Simulation summary

We ran HSE06 on a phosphorus substitutional on silicon (P(Si)) in HfSiO4 in I41/amd (net spin 0 μB at charge +1 and 1 μB at charge 0) (remark: one charge is never the lowest (negative U); such values missed their lab check) and found that its relaxation energy (charge +1, from the geometry of charge 0) is 3.15 eV, its Huang Rhys factor (charge +1, from the geometry of charge 0) is 66, its effective phonon energy (charge +1, along the +1/0 configuration coordinate) is 45 meV, its effective phonon energy (charge 0, along the +1/0 configuration coordinate) is 45 meV and its emission width at 0 K (hole capture at charge 0) is 0.86 eV. When a hydrogen–hydrogen defect pair (H(i)–H(i)) in monoclinic HfO2 (net spin 0 μB at charge 0 and 1 μB at charge -1) is calculated with HISS (remark: one charge is never the lowest (negative U); from an extrapolated curve; such values missed their lab check), the relaxation energy (charge -1, from the geometry of charge 0) is 1.33 eV. When a nitrogen substitutional on oxygen (N(O)) in InGaZnO4 in P2/m (with its cations ordered, on the O site with 3 In + 1 Zn neighbours at a mean 2.12 Å, net spin 1 μB at charge +4 and 2 μB at charge +3, in a metastable form at charge +3) is calculated with DD-r2SCAN (remark: it has rearranged away from the named sites; one charge is never the lowest (negative U); an unsure charge correction; such values missed their lab check), the relaxation energy (charge +4, from the geometry of charge +3) is 1.15 eV, the Huang Rhys factor (charge +4, from the geometry of charge +3) is 47, the effective phonon energy (charge +4, along the +4/+3 configuration coordinate) is 20 meV, the effective phonon energy (charge +3, along the +4/+3 configuration coordinate) is 19 meV and the emission width at 0 K (hole capture at charge +3) is 0.45 eV. We ran r2SCAN on a cadmium substitutional on silicon (Cd(Si)) in beta-Si3N4 (net spin 1 μB at charge +1 and 2 μB at charge 0) (remark: the spin is unsure; a lower electronic state was found; one charge would lose its carrier to a band; from an extrapolated curve; such values missed their lab check) and found that its relaxation energy (charge +1, from the geometry of charge 0) is 5.63 eV. We ran DD-r2SCAN on Li on Ga's site in beta-Ga2O3 in C2/m (on the Ga site with 4 O neighbours at a mean 1.84 Å, net spin 1 μB at charge -1 and 0 μB at charge -2, in a metastable form at charge -2) (remark: such values missed their lab check) and found that its relaxation energy (charge -1, from the geometry of charge -2) is 1.37 eV, its Huang Rhys factor (charge -1, from the geometry of charge -2) is 32, its effective phonon energy (charge -1, along the -1/-2 configuration coordinate) is 38 meV, its relaxation energy (charge -2, from the geometry of charge -1) is 1.47 eV, its Huang Rhys factor (charge -2, from the geometry of charge -1) is 32 and its effective phonon energy (charge -2, along the -1/-2 configuration coordinate) is 42 meV. We ran HSE06 on a scandium–vacancy defect pair (Sc(Ga)–V(Ga)) in wurtzite GaN in P63mc (net spin 1 μB at charge -2 and 0 μB at charge -3) (remark: such values missed their lab check) and found that its relaxation energy (charge -2, from the geometry of charge -3) is 0.56 eV, its Huang Rhys factor (charge -2, from the geometry of charge -3) is 13, its effective phonon energy (charge -2, along the -2/-3 configuration coordinate) is 36 meV, its relaxation energy (charge -3, from the geometry of charge -2) is 0.65 eV, its Huang Rhys factor (charge -3, from the geometry of charge -2) is 14 and its effective phonon energy (charge -3, along the -2/-3 configuration coordinate) is 40 meV. We ran HISS on magnesium at an interstitial site (Mg(i)) in diamond cubic Si in Fd-3m (net spin 1 μB at charge +1 and 0 μB at charge 0) (remark: depends on the cell's size; such values missed their lab check) and found that its relaxation energy (charge +1, from the geometry of charge 0) is 0.00 eV, its Huang Rhys factor (charge +1, from the geometry of charge 0) is 0.09, its effective phonon energy (charge +1, along the +1/0 configuration coordinate) is 35 meV, its relaxation energy (charge 0, from the geometry of charge +1) is 0.00 eV, its Huang Rhys factor (charge 0, from the geometry of charge +1) is 0.094 and its effective phonon energy (charge 0, along the +1/0 configuration coordinate) is 34 meV. We ran r2SCAN on Zr on Si's site in alpha-quartz SiO2 in P3221 (net spin 0 μB at charge 0 and 1 μB at charge -1) (remark: the same atoms are lower as another defect; such values missed their lab check) and found that its relaxation energy (charge 0, from the geometry of charge -1) is 1.58 eV, its Huang Rhys factor (charge 0, from the geometry of charge -1) is 58, its effective phonon energy (charge 0, along the 0/-1 configuration coordinate) is 22 meV, its effective phonon energy (charge -1, along the 0/-1 configuration coordinate) is 26 meV and its emission width at 0 K (hole capture at charge -1) is 0.61 eV. When Ir on Si's site in 4H-SiC in P63mc (on the hexagonal site of Si, net spin 1 μB at charge 0 and 2 μB at charge -1) is calculated with DD-r2SCAN (remark: such values missed their lab check), the relaxation energy (charge 0, from the geometry of charge -1) is 0.30 eV, the Huang Rhys factor (charge 0, from the geometry of charge -1) is 3.9, the effective phonon energy (charge 0, along the 0/-1 configuration coordinate) is 65 meV, the relaxation energy (charge -1, from the geometry of charge 0) is 0.30 eV, the Huang Rhys factor (charge -1, from the geometry of charge 0) is 3.9 and the effective phonon energy (charge -1, along the 0/-1 configuration coordinate) is 66 meV. We ran r2SCAN on a sulfur substitutional on oxygen (S(O)) in sapphire (Al2O3) (net spin 1 μB at charge +5 and 0 μB at charge +4) (remark: it has rearranged away from the named sites; an unsure charge correction; such values missed their lab check) and found that its relaxation energy (charge +5, from the geometry of charge +4) is 1.34 eV, its Huang Rhys factor (charge +5, from the geometry of charge +4) is 28, its effective phonon energy (charge +5, along the +5/+4 configuration coordinate) is 39 meV, its relaxation energy (charge +4, from the geometry of charge +5) is 1.43 eV, its Huang Rhys factor (charge +4, from the geometry of charge +5) is 23 and its effective phonon energy (charge +4, along the +5/+4 configuration coordinate) is 54 meV. We ran DD-r2SCAN on a substitutional oxygen impurity (O(Ge)) in diamond-cubic Ge (net spin 0 μB at charge 0 and 1 μB at charge -1) (remark: it has rearranged away from the named sites; such values missed their lab check) and found that its relaxation energy (charge 0, from the geometry of charge -1) is 0.08 eV, its Huang Rhys factor (charge 0, from the geometry of charge -1) is 7.2, its effective phonon energy (charge 0, along the 0/-1 configuration coordinate) is 11 meV, its relaxation energy (charge -1, from the geometry of charge 0) is 0.09 eV, its Huang Rhys factor (charge -1, from the geometry of charge 0) is 7.9 and its effective phonon energy (charge -1, along the 0/-1 configuration coordinate) is 12 meV.